DFT results

At the SevenNet-0 (machine-learned potential) level, the TaNi3(100) surface (Pmmn, no. 59) (film thickness 6.4 Å) shows a specific surface energy of 1.8 J m⁻².
According to PET-OMat-S (machine-learned potential), the AgAl(11-20) surface (R-3m, no. 166) (film thickness 7.3 Å) has a specific surface energy of 0.8 J m⁻².
According to PBEsol, the (010) surface of MgZnO2 (C2/m) (7.5 Å film) has a specific surface energy of 2.0 J m⁻².
According to EAM (force field), the θ-Al2Cu(101) surface (I4/mcm, no. 140) (film thickness 9.5 Å) has a specific surface energy of 1.2 J m⁻².
At the PBEsol level, the ordered Ga0.5Al0.5N(100) surface (Pmn21, no. 31) (film thickness 7.9 Å) shows a specific surface energy of 2.2 J m⁻².
According to rigid-ion Morse (force field), the B1 ZnO(001) surface (film thickness 8.5 Å) has a specific surface energy of 1.0 J m⁻².
According to PET-MAD-S 1.6 (machine-learned potential), the ordered Hf0.5Zr0.5N(11-20) surface (P-6m2, no. 187) (film thickness 6.3 Å) has a specific surface energy of 2.6 J m⁻².
At the PBEsol level, the Tl3AsSe3(11-20) surface (R3m, no. 160) (film thickness 9.7 Å) shows a specific surface energy of 0.3 J m⁻².
At the PET-MAD-S 1.6 (machine-learned potential) level, the (110) surface of BN (F-43m) (11.5 Å film) shows a specific surface energy of 2.9 J m⁻².
According to LDA, the (10-10) surface of BaCu (P63/mmc) (7.8 Å film) (remark: doubtful: it includes the strain energy of another functional's geometry) has a specific surface energy of 0.9 J m⁻².
At the r²SCAN level, the AgCuS(010) surface (Pnma, no. 62) (film thickness 5.9 Å) shows a specific surface energy of 0.3 J m⁻².
According to PBE, the ScInGaN3(100) surface (P21/m, no. 11) (film thickness 11.1 Å) has a specific surface energy of 2.3 J m⁻².
According to PET-OMat-S (machine-learned potential), the pyrite-type PdAs2(001) surface (film thickness 6.0 Å) has a specific surface energy of 0.6 J m⁻².
At the WC level, the (001) surface of HfZrO4 (P21) (15.6 Å film) (remark: doubtful: it includes the strain energy of another functional's geometry) shows a specific surface energy of 2.4 J m⁻².
At the PBE level, the Ag2Na2OTe(100) surface (Cmm2, no. 35) (film thickness 16.3 Å) shows a specific surface energy of 0.2 J m⁻².
According to r²SCAN, the (10-10) surface of Ni2In3 (P-3m1) (3.8 Å film) (remark: doubtful: it includes the strain energy of another functional's geometry) has a specific surface energy of 1.3 J m⁻².